We ran r2SCAN+rVV10, at 300 K with vibrations on Cu2GaS2Br in I-4m2 and found that its equilibrium volume at room temperature (r2SCAN + phonons) is 19.77 Å^3/atom.